Computed values

r²SCAN gives Ca3Rh2Zn9 [Immm] a density of states at the Fermi level of 0.44 per eV per atom. r2SCAN + spin-orbit coupling gives Ba2Ni3O8 [C2/m, monoclinic] a valence-band spin splitting Δ_v of 0.00 meV, a k-linear spin-splitting coefficient of the valence band of 0.00 eV Å, an energy separation of the spin-split conduction bands of 0.00 meV and a spin-splitting parameter α of the conduction band of 0.00 eV Å. r²SCAN predicts that ZrTa2 [Fd-3m, cubic] has a bare conduction-electron plasma energy E_p of 4.25 eV, a lowest plasmon energy of 18.99 eV, an α_s (opaque sample) of 38 %, a visible light transmission (VLT) through a 10 nm film of 15 % and a mean imaginary dielectric constant ε₂ due to interband transitions at wavelengths of 800 to 2500 nm of 34. r²SCAN predicts that Sr4Ag2Mn3O8Se2 [I4/mmm] has a fractional change in magnetic moment per fractional change in volume of 0.22 and a bulk modulus B of 101 GPa.